Calculated properties

Cu16MnB15S32 (P-4) | r2SCANh (remark: the magnetic order is undecided) | maximum local magnetic moment: 3.91 Bohr magnetons | saturation magnetization: 0.05 T
Sn7Ge24MoTe32 (R3m) | HSE | calculated band gap Eg: 0.00 eV